Q: What does HSE06 on r2SCAN geometries give for V_Ge at the perfect screw dislocation core in Ge (Fd-3m) (Burgers vector 1/2⟨110⟩, line along ⟨110⟩, core structure: glide set, reconstructed with a double period, one defect per 16.1 Å of line) (remark: the same calculation in r2SCAN missed its lab check in Si; an electronic state is unsure; the clean core has a lower form)?
A: The binding energy to the dislocation (positive if they attract, Fermi level 48% of the way up the gap, charge 0 at the core and -2 in the bulk) is 1.90 eV, the binding energy to the dislocation (positive if they attract, charge 0) is 2.07 eV and the binding energy to the dislocation (positive if they attract, charge -2) is 1.74 eV.

Q: What does r2SCAN on PBEsol geometries give for Ir solute substituting for Rh at the 60° dislocation with Burgers vector 1/2⟨110⟩ in Rh (Fm-3m) (1/2⟨110⟩(111) slip system, dislocation line along ⟨110⟩, one defect every 8.0 Å along the dislocation) (remark: this method missed its lab check in other metals)?
A: The binding energy to the dislocation (positive if they attract) is 0.02 eV.

Task: estimate the r2SCAN on PBEsol geometries result for Mo-site V impurity at the mixed dislocation (b = 1/2⟨111⟩, character angle 71°) in Mo (Im-3m) (1/2⟨111⟩(110) slip system, dislocation line along ⟨111⟩, one defect every 8.1 Å along the dislocation) (remark: this method missed its lab check in other metals).
Answer: binding energy to the dislocation (positive if they attract) 0.33 eV

Task: estimate the HSE06 on r2SCAN geometries result for interstitial potassium atom at a 30° Shockley partial dislocation in Si (Fd-3m) (Burgers vector 1/6⟨112⟩, line along ⟨110⟩, glide plane (111), core structure: glide set, with its core atoms paired along the line, one defect per 15.4 Å of line) (remark: the same calculation in r2SCAN missed its lab check).
Answer: binding energy to the dislocation (positive if they attract, charge +1) 3.73 eV

Task: estimate the HSE06 on r2SCAN geometries result for Mg interstitial at the perfect 1/3⟨11-20⟩(0001) screw dislocation in GaN (P63mc) (Burgers vector 1/3⟨11-20⟩, line along ⟨11-20⟩, core structure: shuffle set, in the middle of a six-membered ring, one defect per 12.7 Å of line) (remark: the same calculation in r2SCAN missed its lab check in Si).
Answer: binding energy to the dislocation (positive if they attract, Fermi level at mid-gap, charge 0 at the core and +2 in the bulk) 1.51 eV and binding energy to the dislocation (positive if they attract, charge +2) 1.33 eV

Task: estimate the RPBE on PBEsol geometries result for Si on Ir's site at the 1/2⟨110⟩ edge dislocation in Ir (Fm-3m) (Burgers vector 1/2⟨110⟩, line along ⟨112⟩, glide plane (111), one defect per 9.4 Å of line) (remark: the same calculation in r2SCAN missed its lab check in other metals).
Answer: binding energy to the dislocation (positive if they attract) 0.89 eV

Q: What does HSE06 on r2SCAN geometries give for Mg substituting for Ga at the As core of the full 60° dislocation in GaAs (F-43m) (Burgers vector 1/2⟨110⟩, line along ⟨110⟩, glide plane (111), core structure: glide set, with a 5/7 ring and a single period, one defect per 16.0 Å of line) (remark: the same calculation in r2SCAN missed its lab check in Si; includes the potential of a charged line, which depends on the cell)?
A: The binding energy to the dislocation (positive if they attract, Fermi level 0.17 eV above the valence band) is 1.44 eV and the binding energy to the dislocation (positive if they attract, Fermi level 1.08 eV above the valence band) is 0.71 eV.

Task: estimate the HSE06 on r2SCAN geometries result for O_C at the C core of the basal-plane 90° Shockley partial dislocation in SiC (P63mc) (4H polytype, Burgers vector 1/3⟨1-100⟩, line along ⟨11-20⟩, glide plane (0001), core structure: glide set, with the double-period reconstruction, one defect per 12.3 Å of line) (remark: the same calculation in r2SCAN missed its lab check in Si).
Answer: binding energy to the dislocation (positive if they attract, Fermi level 0.49 eV above the valence band) 0.62 eV and binding energy to the dislocation (positive if they attract, Fermi level 2.91 eV above the valence band) 4.15 eV

Q: What does PBEsol give for Al_Ru at the prismatic ⟨a⟩ edge dislocation in Ru (P63/mmc) (b = 1/3⟨11-20⟩, line direction [0001], slip plane (1-100), one defect per 8.5 Å of dislocation line) (remark: the same calculation in r2SCAN missed its lab check in other metals)?
A: The binding energy to the dislocation (positive if they attract) is 1.10 eV.

Task: estimate the RPBE on PBEsol geometries result for substitutional Mn (Al site) at the 1/2⟨110⟩ dislocation of edge character in Al (Fm-3m) (1/2⟨110⟩(111) slip system, dislocation line along ⟨112⟩, one defect every 9.8 Å along the dislocation) (remark: the same calculation in r2SCAN missed its lab check).
Answer: binding energy to the dislocation (positive if they attract) 0.09 eV

Task: estimate the r2SCAN on PBEsol geometries result for Ti on Cu's site at the 1/2⟨110⟩ edge dislocation in Cu (Fm-3m) (Burgers vector 1/2⟨110⟩, line along ⟨112⟩, glide plane (111), one defect per 8.7 Å of line) (remark: this method missed its lab check).
Answer: binding energy to the dislocation (positive if they attract) 0.24 eV

Q: What does RPBE on PBEsol geometries give for P on W's site at the 1/2⟨111⟩ edge dislocation in W (Im-3m) (Burgers vector 1/2⟨111⟩, line along ⟨112⟩, glide plane (110), one defect per 7.7 Å of line) (remark: the same calculation in r2SCAN missed its lab check)?
A: The binding energy to the dislocation (positive if they attract) is 1.94 eV.

Task: estimate the RPBE result for substitutional Ti (Ni site) at the 1/2⟨110⟩ dislocation of edge character in Ni (Fm-3m) (1/2⟨110⟩(111) slip system, dislocation line along ⟨112⟩, one defect every 8.7 Å along the dislocation) (remark: the same calculation in r2SCAN missed its lab check).
Answer: binding energy to the dislocation (positive if they attract) 0.32 eV

Task: estimate the r2SCAN on RPBE geometries result for Mg on Co's site at the prismatic ⟨a⟩ edge dislocation in Co (P63/mmc) (Burgers vector 1/3⟨11-20⟩, line along [0001], glide plane (1-100), one defect per 8.2 Å of line) (remark: this method missed its lab check in other metals; this method wrongly puts fcc cobalt below hcp).
Answer: binding energy to the dislocation (positive if they attract) 1.62 eV

Task: estimate the dielectric-dependent r2SCAN hybrid on r2SCAN geometries result for Si on In's site at the P core of the 90° Shockley partial in InP (F-43m) (Burgers vector 1/6⟨112⟩, line along ⟨110⟩, glide plane (111), core structure: glide set, with the double-period reconstruction, one defect per 16.7 Å of line) (remark: the same calculation in r2SCAN missed its lab check in Si; includes the potential of a charged line, which depends on the cell).
Answer: binding energy to the dislocation (positive if they attract, charge +1) 0.27 eV